cubic Mo3Cu in Pm-3n
functional: PET-OMat-S (machine-learned potential)
remark: without LO-TO splitting
top zone-centre optical mode: 260 1/cm

orthorhombic Sr4Al5Sn in Amm2
functional: PBEsol
remark: without LO-TO splitting
top zone-centre optical mode: 353 1/cm

monoclinic Na2YAsO4 in P2/m
functional: MACE-MPA-0 (machine-learned potential)
remark: without LO-TO splitting
top zone-centre optical mode: 487 1/cm

AuGaGeSe4 in I-4
functional: PBEsol
remark: without LO-TO splitting
top zone-centre optical mode: 276 1/cm

tetragonal Fe5Co2Ni in I4/mmm
functional: EAM (force field)
remark: without LO-TO splitting
top zone-centre optical mode: 321 1/cm

rhombohedral Sc4RhPt2Ga in R-3m
functional: MACE-MPA-0 (machine-learned potential)
remark: without LO-TO splitting
top zone-centre optical mode: 224 1/cm

rhombohedral LiLuS2 in R-3m
functional: PBEsol
remark: without LO-TO splitting
top zone-centre optical mode: 291 1/cm

TaNi6Si in P4/mmm
functional: PET-OMat-S (machine-learned potential)
remark: without LO-TO splitting
top zone-centre optical mode: 298 1/cm